First-principles data

tetragonal MoB, dilute O substituting for B
functional: r²SCAN
remark: with a chemical potential of -1.05 eV for the replaced atom
enthalpy of dissolution of the solute from its elemental form: -0.28 eV

Sc5Si3 (P63/mcm), dilute B solute on Si's site
functional: r²SCAN
remark: with a chemical potential of -2.16 eV for the replaced atom
enthalpy of dissolution of the solute from its elemental form: -0.42 eV

In4 Pd1 Sr1 (Cmcm), dilute-limit Pt incorporation
functional: r²SCAN
remark: it replaces Pd; with a chemical potential of -1.14 eV for the replaced atom
enthalpy of dissolution of the solute from its elemental form: -1.49 eV

ThCr2Si2-type BaRu2As2 (I4/mmm), dilute Y solute
functional: r²SCAN
remark: it replaces Ba; with a chemical potential of -2.71 eV for the replaced atom
enthalpy of dissolution of the solute from its elemental form: -1.52 eV

kagome Fe3Sn2 (R-3m), dilute-limit Cu incorporation
functional: r²SCAN
remark: it replaces Fe; with a chemical potential of 0.0 eV for the replaced atom
enthalpy of dissolution of the solute from its elemental form: 0.13 eV

O3 Ru1 Sr1 (R-3c), dilute-limit Te incorporation
functional: r²SCAN
remark: it replaces Ru; with a chemical potential of -1.2 eV for the replaced atom
enthalpy of dissolution of the solute from its elemental form: -0.05 eV

Er (P6_3/mmc), dilute-limit Sc incorporation
functional: r²SCAN
remark: it replaces Er; 4f moments left out
enthalpy of dissolution of the solute from its elemental form: 0.09 eV
ΔH_sol at saturation: 0.09 eV
solute misfit volume: -6.4 Å³ per solute atom
μ_solute: 0.6 Bohr magnetons

C1 Cr6 N2 (P-31m), dilute-limit Sn incorporation
functional: r²SCAN
remark: it replaces Cr; with a chemical potential of 0.0 eV for the replaced atom
enthalpy of dissolution of the solute from its elemental form: 3.09 eV

Ag1 Cu3 (P4/mmm), dilute-limit Al incorporation
functional: r²SCAN
remark: it replaces Ag; with a chemical potential of 0.0 eV for the replaced atom
enthalpy of dissolution of the solute from its elemental form: -0.81 eV

FeAl (P4/mmm), dilute Si solute
functional: r²SCAN
remark: it replaces Al; with a chemical potential of -0.29 eV for the replaced atom
enthalpy of dissolution of the solute from its elemental form: -0.32 eV

Cr3PdN (P-4m2), dilute Cu solute
functional: r²SCAN
remark: it replaces Pd; with a chemical potential of -0.3 eV for the replaced atom
enthalpy of dissolution of the solute from its elemental form: 0.48 eV

Mo1 P1 (P-6m2), dilute-limit Al incorporation
functional: r²SCAN
remark: it replaces P; with a chemical potential of -1.42 eV for the replaced atom
enthalpy of dissolution of the solute from its elemental form: 0.37 eV

stannite-type Cu2HgSnTe4, dilute-limit Ge incorporation
functional: r2SCAN+rVV10
remark: it replaces Sn; with a chemical potential of -0.5 eV for the replaced atom
enthalpy of dissolution of the solute from its elemental form: -0.11 eV

Ga1 Pt1 Th1 (P-62m), dilute-limit Sb incorporation
functional: r²SCAN
remark: it replaces Ga; with a chemical potential of -0.79 eV for the replaced atom
enthalpy of dissolution of the solute from its elemental form: -0.40 eV

Bi8 Se9 (R-3m), dilute-limit Ca incorporation
functional: r2SCAN+rVV10
remark: it replaces Bi; with a chemical potential of 0.0 eV for the replaced atom
enthalpy of dissolution of the solute from its elemental form: -3.79 eV

Al (Fm-3m), dilute La solute
functional: r²SCAN
remark: it replaces Al
enthalpy of dissolution of the solute from its elemental form: 0.71 eV
ΔH_sol at saturation: 2.64 eV
solute misfit volume: 26.7 Å³ per solute atom
maximum binding energy between the solute and a neighbouring vacancy: 0.62 eV